Simulation summary

Gd3AlO6(1-10) (P-1) by DFT (r2SCAN) => surface energy per unit area 0.91 J m-2
SiTe(11-20) (R3m) by r²SCAN+rVV10 => surface energy per unit area 0.47 J m-2